First-principles data

the SiHCH3* fragmentation step giving CH3* + SiH* on a CoSi(100) slab with an Co/Si mixed termination was studied in harmonic transition-state theory on optB88-vdW//rev-vdW-DF2 (remark: the same calculation in rev-vdW-DF2 missed its lab check on barriers), where its log10 k_fwd (s⁻¹) at 200 °C equals 2.4, its log10 k_fwd (s⁻¹) at 300 °C equals 4.2, its log10 k_fwd (s⁻¹) at 400 °C equals 5.5 and its base-10 logarithm of the per-site reverse rate constant in s⁻¹ at 300 °C and unit coverages equals 8.4.

surface decomposition of MoOI3* to MoOI2* + I* on the Si termination of tetragonal-phase MoSi2(112) was studied in harmonic transition-state theory on r2SCAN+rVV10//rev-vdW-DF2 (remark: the same calculation in rev-vdW-DF2 missed its lab check on barriers; the saddle has no imaginary mode on a rigid slab; the barrier may be too low, as DFT didn't follow the whole path), where its log10 k_fwd (s⁻¹) at 200 °C equals 7.5, its log10 k_fwd (s⁻¹) at 300 °C equals 8.3, its log10 k_fwd (s⁻¹) at 400 °C equals 8.9 and its base-10 logarithm of the per-site reverse rate constant in s⁻¹ at 300 °C and unit coverages equals 3.7.

the dissociation of adsorbed Si2H6 into adsorbed SiH3SiH2 and H on F-precovered Mo(110) (10.7 F atoms per nm²) (slab cell with a surface area of 1.12 nm²) was studied in harmonic transition-state theory on r2SCAN+rVV10//rev-vdW-DF2 (remark: the same calculation in rev-vdW-DF2 missed its lab check on clean surfaces' barriers; the layer rearranges into a higher form than its reference, and a lower one may exist; an adsorbed state may be short-lived; it may split as it lands; the layer has a lower arrangement that the search missed), where its log10 k_fwd (s⁻¹) at 200 °C equals 11.8, its log10 k_fwd (s⁻¹) at 300 °C equals 11.9 and its log10 k_fwd (s⁻¹) at 400 °C equals 11.9.

the CHCHCHCHCCHC* + O* → CCHCHCHCCHC* + OH* step on the (10-11) surface of Ru was studied in harmonic transition-state theory on rev-vdW-DF2 (remark: this method missed its lab check on barriers), where its log10 of the forward rate coefficient in s⁻¹ per surface site at 200 °C, for unit coverages of the reactants equals 0.1, its log10 of the forward rate coefficient in s⁻¹ per surface site at 300 °C, for unit coverages of the reactants equals 2.4, its log10 of the forward rate coefficient in s⁻¹ per surface site at 400 °C, for unit coverages of the reactants equals 4.0 and its base-10 logarithm of the per-site reverse rate constant in s⁻¹ at 300 °C and unit coverages equals 1.4.

Within harmonic transition-state theory on r2SCAN+rVV10//rev-vdW-DF2, NH2* + O* → NH* + OH* on γ-TiAl(110) (Al termination) (remark: the same calculation in rev-vdW-DF2 missed its lab check on barriers; the saddle has no imaginary mode on a rigid slab; a lower minimum lies just before the saddle; the slab's lower magnetic state isn't used) is found to have a log10 of the forward rate coefficient in s⁻¹ per surface site at 200 °C, for unit coverages of the reactants of 2.1, a log10 of the forward rate coefficient in s⁻¹ per surface site at 300 °C, for unit coverages of the reactants of 3.9 and a log10 of the forward rate coefficient in s⁻¹ per surface site at 400 °C, for unit coverages of the reactants of 5.2.

Within harmonic transition-state theory on RPBE//rev-vdW-DF2, the elementary step SiH2F2* + * → SiHF2* + H* on NiSi2(111) with Si termination is found to have a log10 k_fwd (s⁻¹) at 200 °C of 5.0, a log10 k_fwd (s⁻¹) at 300 °C of 6.1, a log10 k_fwd (s⁻¹) at 400 °C of 6.9, a base-10 logarithm of the per-site reverse rate constant in s⁻¹ at 300 °C and unit coverages of 2.5 and a log10 of the reaction probability per gas-surface collision at 300 °C of -10.0.

the elementary step CH3CH2C* + * → CH3CHC* + H* on TaSi2(10-12) with Si termination was studied in harmonic transition-state theory on r2SCAN+rVV10//rev-vdW-DF2 (remark: the same calculation in rev-vdW-DF2 missed its lab check on barriers), where its log10 k_fwd (s⁻¹) at 200 °C equals 5.8, its log10 k_fwd (s⁻¹) at 300 °C equals 7.0, its log10 k_fwd (s⁻¹) at 400 °C equals 7.9 and its base-10 logarithm of the per-site reverse rate constant in s⁻¹ at 300 °C and unit coverages equals 6.5.

Within harmonic transition-state theory on optB88-vdW//rev-vdW-DF2, CH3C(C)CH2* → CH2CC* + CH3* on the Mo/N-terminated β-Mo2N(001) surface (remark: the same calculation in rev-vdW-DF2 missed its lab check on barriers) is found to have a log10 k_fwd (s⁻¹) at 200 °C of 3.3, a log10 k_fwd (s⁻¹) at 300 °C of 5.1 and a log10 k_fwd (s⁻¹) at 400 °C of 6.3.